Simulation summary

1. TaNiP in Pnma: GGA-PBEsol volume per atom 13 Å3/atom
2. Fe4RbKSe4 in P4/mmm, 1 + 1 superlattice: PET-OMat-S (machine-learned potential) volume per atom 22 Å3/atom
3. IrGeP in Pmn2_1: PET-OMAD-S (machine-learned potential) volume per atom 16 Å3/atom
4. PtCoMoFe in P4/nmm, (1,1) superlattice: GGA-PBEsol volume per atom 13 Å3/atom
5. Al2Cu2Ni2ZrHf in P3m1, (1,1) superlattice: HSE volume per atom 15 Å3/atom
6. Ir2TeSeF2 in P3m1, (1,1) superlattice: HSE06+D3 volume per atom 18 Å3/atom
7. Sc4SbAsS2 in R-3m, (1,1) superlattice: GGA-PBEsol volume per atom 19 Å3/atom
8. PbSnBa2O6 in P4/mmm, (1,1) superlattice: SevenNet-l3i5 (machine-learned potential) volume per atom 16 Å3/atom